ωB97M-V//ωB97X-D3(BJ) predicts that the gas-phase dissociative electron attachment e⁻ + Ga(GeH3)Cl2 → GaCl2⁻ + GeH3 (remark: not checked against measurements) has a thermochemical threshold energy at 0 K of -0.32 eV.
r2SCAN-D4//ωB97X-D3(BJ) gives the SbF⁺ + Br + 2e⁻ channel in electron ionization of gaseous SbFBr (remark: not checked against measurements) a thermochemical threshold energy at 0 K of 11.63 eV.
r2SCAN-D4//ωB97X-D3(BJ) gives the reaction Fe(CO)2(g) + e⁻ → Fe(CO)⁻(g) + CO⁺(g) + e⁻ (remark: not checked against measurements) a thermochemical threshold energy at 0 K of 14.48 eV.
ωB97M-V//ωB97X-D3(BJ) predicts that the SF5⁺ + Br + 2e⁻ channel in electron ionization of gaseous SF5Br (remark: not checked against measurements) has a thermochemical threshold energy at 0 K of 11.43 eV.